Simulation summary

Calculations on C on the Si site in 4H-silicon carbide (4H polytype, charge 0, C3v symmetry, local vibrational mode: the 3rd highest of 3, mainly a stretch of C-C, in a phonon gap) with PBEsol at r2SCAN's lattice (remark: its lab check passed, but had no case like this) yield a harmonic vibrational frequency of 699 1/cm.